Simulation summary

According to DFT (PBEsol), MoSiC2 (P3m1) (+1.5% biaxial strain parallel to (11-20)) has a calculated band gap of 0.00 eV.